formula & symmetry & system & method & d(In–P) of the most stretched bond at biaxial strain ε = 0% [Å] & d(In–P) of the most stretched bond at biaxial strain ε = 0.8% [Å] & d(In–P) of the most stretched bond at biaxial strain ε = 2% [Å] & d(In–P) of the most stretched bond at biaxial strain ε = 4% [Å] & d(In–P) of the most stretched bond at biaxial strain ε = 6% [Å] & d(In–P) of the most stretched bond at biaxial strain ε = 8% [Å] \\
\hline
InP & F-43m & in biaxial tension in (100), equal strains in the plane, free along its normal & DFT-r2SCAN & 2.558 & 2.564 & 2.573 & 2.589 & 2.605 & 2.622 \\